(110) AgHf2HgZr4 surface (Pmmm) by r²SCAN+rVV10 -> surface energy γ 2.15 J/m^2